Simulation summary

[PBEsol] Ge9Si2C5 [Pm]: shortest distance from Ge to its first shell of neighbours = 1.909 Å, longest distance from Ge to its first shell of neighbours = 3.075 Å
[PBEsol] MnS [I-4m2, no. 119], +2% biaxial strain parallel to (001): net moment = 0.00 μB/atom
[PBE] Rh3Mn6Lu2C6 [P6/mmm, no. 191]: lattice constant a = 5.274 Å, lattice constant c = 8.283 Å
[r2SCAN] AgAu7 [Pmmm, no. 47], uniaxially strained by -0.75% along [001]: density of states at the Fermi level = 0.267 states/eV per atom